Simulation summary

formula  symmetry  case  method  remark  formation energy per atom [eV per atom]
BaAuO2  C2/m, #12  -  r²SCAN+D3(BJ)-ATM  doubtful: it includes the strain energy of another functional's geometry  -1.66
PdTi2Ge2  P4/mbm, #127  -  LDA  doubtful: it includes the strain energy of another functional's geometry  -0.68
Mg4SnGeO8  F-43m, #216  -  AM05  doubtful: it includes the strain energy of another functional's geometry  -2.24
K3H2F  Immm, #71  -  SevenNet-l3i5 (machine-learned potential)  -  -1.06
BiIn3Te6  P21/m, #11  2D sheet, 1 monolayer  r²SCAN+D3(BJ)  -  -0.26
NaLi2Ca6N3Te3  C2/m, #12  -  PET-OMAD-S+D3(BJ) (machine-learned potential)  -  -1.23
Zr3NbC2N2  P-6m2, #187  -  HSE06  doubtful: it includes the strain energy of another functional's geometry  -1.27
Ir4Co2Ru3  Immm, #71  -  HSE06  doubtful: it includes the strain energy of another functional's geometry  0.23